crystal & method & remark & insulator density [g/cm³] & insulator's optical permittivity \\
\hline
amorphous Si0.8Nb0.2O1.8N0.2 on GaN & r2SCAN & a learned potential made the glass & 2.667 & 2.670 \\